Simulation summary

| Formula | Space group | Method | Cell length a [Å] | Unit-cell edge length b [Å] | c-axis lattice parameter [Å] |
|---|---|---|---|---|---|
| AuBeSb | Cmc2$_{1}$, orthorhombic | PBEsol | 4.342 | 7.521 | 7.202 |